Computed values

monoclinic Ta₂Cu (P2₁/m, #11)
functional: optB86b-vdW
electronic density of states near the Fermi level (within about 0.2 eV): 0.950 states/eV per atom

Sn3Ge5 (P-43m)
functional: SCAN
electronic density of states near the Fermi level (within about 0.2 eV): 0.069 states/eV per atom

tetragonal SrMg₂InAl (I4mm, #107)
functional: DFT-HSE06
electronic density of states near the Fermi level (within about 0.2 eV): 0.489 states/eV per atom

SnMoS4 (Cm), +4.5% biaxial strain in the (100) plane, other dimensions held
functional: DFT-HSE06
electronic density of states near the Fermi level (within about 0.2 eV): 0.256 states/eV per atom

TaAlN (P4/nmm)
functional: DFT-PBEsol
electronic density of states near the Fermi level (within about 0.2 eV): 0.369 states/eV per atom
isotropic shear modulus μ (Hill approximation): 65.25 GPa
aggregate Young's modulus Y (VRH): 171.8 GPa
elastic stiffness c11: 446.7 GPa
elastic stiffness c12: 129.4 GPa
elastic stiffness c13: 98.70 GPa

rhombohedral InB₄P₃As₂ (R3m, #160), at 1.5 GPa
functional: DFT-PBEsol
electronic density of states near the Fermi level (within about 0.2 eV): 0.173 states/eV per atom

GeCu (P63/mmc)
functional: DFT-PBEsol
electronic density of states near the Fermi level (within about 0.2 eV): 0.338 states/eV per atom
Drude ħω_p (rms average over x, y and z): 8.600 eV
basal-plane Drude plasma energy ħω_p: 8.932 eV
intraband plasma energy for polarisation parallel to the c axis: 7.893 eV
directionally averaged resistivity–mean free path product: 7.604 10⁻¹⁶ Ω m²
resistivity–mean free path product in the basal plane: 7.160 10⁻¹⁶ Ω m²

orthorhombic ordered Ba₂Zn₀.₅Cd₀.₅ (Cmmm, #65), -1.5% biaxial strain in the (001) plane
functional: optB86b-vdW
electronic density of states near the Fermi level (within about 0.2 eV): 1.079 states/eV per atom

rhombohedral TiTaC (R3m, #160)
functional: DFT (LDA)
electronic density of states near the Fermi level (within about 0.2 eV): 0.669 states/eV per atom
avg. Fermi velocity vF: 3.620 10⁵ m/s

trigonal NbSnSSe₃ (P3m1, #156)
functional: rVV10
electronic density of states near the Fermi level (within about 0.2 eV): 0.675 states/eV per atom

antiperovskite Ca₃AuN, +2.4% uniaxial strain along [001]
functional: HSE12s
electronic density of states near the Fermi level (within about 0.2 eV): 0.466 states/eV per atom
E_strain: 3.480 meV/atom
uniaxial tensile stress (negative in compression): 2.033 GPa

orthorhombic Y₃GaSe₂ (Immm, #71), -1% biaxial strain in the (001) plane
functional: DFT-HSE06
electronic density of states near the Fermi level (within about 0.2 eV): 0.159 states/eV per atom
E_strain: 2.203 meV/atom
mean in-plane stress (negative in compression): -1.434 GPa